DFT-r2SCAN predicts that monoclinic La₂Mg₃Ru₂ (C2/m, no. 12) has an imaginary part of the interband dielectric function at 0.5 eV of 60, an imaginary part of the interband dielectric function at 0.75 eV of 52, an imaginary part of the interband dielectric function at 1 eV of 40, an imaginary part of the interband dielectric function at 1.25 eV of 31, an imaginary part of the interband dielectric function at 1.5 eV of 28 and an imaginary part of the interband dielectric function at 2 eV of 23.

DFT-r2SCAN gives rhombohedral La₂Mg₁₆Pd (R3m, no. 160) a minimum Mg–Pd interatomic distance of 2.79 Å, a minimum Mg–Mg interatomic distance of 2.89 Å, a minimum La–Pd interatomic distance of 3.36 Å and a minimum La–Mg interatomic distance of 3.62 Å.

r²SCAN+U shifted to the HSE06 gap gives Li2AgCrF8 (Cmmm) a static refractive index n(0) of 1.71, an optical dielectric constant of 2.93, a refractive index at a wavelength of 589 nm of 1.79, an optical anisotropy Δn in the long-wavelength limit of 0.323, a Δn(589 nm) of 0.443 and a direct absorption edge (α = 1 μm⁻¹) of 3.06 eV.

DFT-r2SCAN predicts that tetragonal UNiC₂ (P4/nmm, no. 129) has a modulus of the U atomic spin moment with SO coupling of 0.91 μ_B, a modulus of the Ni atomic spin moment with SO coupling of 0.56 μ_B and a total spin moment (SOC included) of 1.71 μB per formula unit.